Calculated properties

compound & symmetry & system & theory & result \\
\hline
europium fluorochloride & No. 129 & - & r2SCAN shifted to the HSE06 gap & refractive index at 589 nm (across c) 1.85; refractive index at 589 nm (along c) 1.80 \\
K$_3$GaSb$_2$ & No. 72 & - & r2SCAN+rVV10 & electron mass (along a) 0.54 m_e; electron mass (along c) 0.72 m_e; electron mass (along b) 0.73 m_e \\
Ca$_3$Ag$_4$Zn$_4$ & No. 12 & - & r²SCAN & permittivity at 633 nm (ε1) -15; permittivity at 633 nm (ε2) 7.9 \\
SrIr$_2$Sn$_2$ & No. 129 & 193Ir Mössbauer spectrum & r²SCAN & mean isomer shift against Ir metal -0.20 mm/s \\